DFT results

Calculations on GaCoF₆ (R3̄) with r2SCAN+SOC yield a highest spin moment of any atom of 3.245 Bohr magnetons and a magnitude of the largest atomic orbital magnetic moment of 0.207 Bohr magnetons.
With r2SCAN meta-GGA, we obtain for V₂Bi₅O₁₂ (C2/m) (spins alternating (110) planes) a highest spin moment of any atom of 0.899 Bohr magnetons and an energy relative to the ferromagnetically initialized configuration of -37.64 meV per V atom.
With HSE06 hybrid DFT, we obtain for Mo₄MnGaSe₈ (F4̄3m) (-3% biaxial strain in the (111) plane) a highest spin moment of any atom of 3.530 Bohr magnetons.
Calculations on SrB₂MnO₆ (R3̄) (spins up-up-down) with vdW-DF2 yield a highest spin moment of any atom of 2.698 Bohr magnetons and an energy difference ΔE with respect to the FM-initialised solution of 2.985 meV per Mn atom.
With HSE06 hybrid DFT, we obtain for MgV₂O₅ (Cmcm) (at 6 GPa) a highest spin moment of any atom of 1.023 Bohr magnetons.
With PBEsol+SOC, we obtain for Ho₂CN₂O₂ (P3̄m1) a highest spin moment of any atom of 3.733 Bohr magnetons and a magnitude of the largest atomic orbital magnetic moment of 3.442 Bohr magnetons.
With DFT-LDA, we obtain for Mg₂NiO₃ (P3̄m1) a highest spin moment of any atom of 1.512 Bohr magnetons.
Calculations on manganous sulfide (MnS) (P6₃mc) with HSE06 hybrid DFT (remark: not the ground state) yield a highest spin moment of any atom of 4.547 Bohr magnetons. When it is measured, the ordered moment is 5 μB (wurtzite, for Mn).